Calculated properties

| Formula | Space group | System | Method | Remark | Result |
|---|---|---|---|---|---|
| alpha-Al2O3 | R-3c | As on Al's site, charge +1, spin 1/2, about C3 symmetry, nucleus: Al with 6 O at 1.83 to 1.98 Å, 3.53 Å from the atom with the most spin, mean of 3 alike | PBEsol on HSE06 geometries | this charge is never the stable one | e²qQ/h of ²⁷Al 2.62 MHz; local spin population from Voronoi analysis 0.002 electrons |
| SiO2-covered Si(001) (model #3) | - | Si atom (bonded to 3 Si at 2.31 to 2.38 Å; 0.0 Å from the defect's centre; 0.7 Å into the Si from the interface) at a Si dangling bond (backed by three Si, a centre of the Pb family) (charge -1; 0.7 Å into the Si from the interface) in a stack | PBEsol ΔSCF on HSE06 geometries | atoms' shifts narrowly missed their lab check; one small model of the interface; the frozen core made Si's shifts 12% too large in test molecules | Si 2p XPS chemical shift from the mean binding energy inside the defect-free silicon -1.35 eV; Si 2p initial-state shift with respect to the average binding energy in the interior of the silicon without the defect -1.41 eV; screening contribution to the Si 2p binding-energy shift with respect to the average inside the silicon without the defect 0.06 eV |